Computed values

PBEsol predicts that Hf3ZrO8 [I-42m] has a heat of formation of -3.62 eV/atom.